{"formula": "Ga2SeTe", "sg": "R3m, #160", "xc": "SevenNet-0+D3(BJ) (machine-learned potential)", "lowest optical phonon at the zone centre (negative if imaginary) [cm⁻¹]": 36.55}